a free-standing (110) film of 6 cation layers cut from rutile (P42/mnm) TiO2 (2×1 cell, bare, doped with 2 Sc for Ti and 1 O vacancy per 38 Å² cell, dopants in the middle layers) was studied in r²SCAN on r²SCAN+rVV10 geometries (remark: not checked against measurements), where its solution energy (taking up bixbyite Sc2O3 and giving off rutile TiO2) equals 1.096 eV per Sc and its unsigned change in vacuum-level step relative to the undoped film equals 0.11 eV.
Within r²SCAN on r²SCAN+rVV10 geometries, an unsupported (-111) nanosheet comprising 6 cationic layers of m-Hf0.5Zr0.5O2 (P21/c) (plane-by-plane Hf–Zr alternation, no passivation, Sc_Hf ×2 and V_O ×1 per 44 Å², dopants in the second cation plane) (remark: not checked against measurements; includes a move of the O vacancy to the surface) is found to have an E_sol, Sc from bixbyite Sc2O3, monoclinic HfO2 given off of 0.439 eV per Sc and a doping-induced change in the vacuum level difference (dopant-side surface minus opposite surface) of -0.67 eV.
Within one-shot HSE06 on r²SCAN+rVV10 orbitals and geometries, an isolated GaN(10-10) slab of 6 cation planes built from the P6_3mc wurtzite phase (2×1 cell, bare, 1 Sc_Ga per 33 Å² cell, dopants in the second cation layer) (remark: not checked against measurements) is found to have a solution energy (taking up rock-salt ScN and giving off wurtzite GaN) of 0.977 eV per Sc.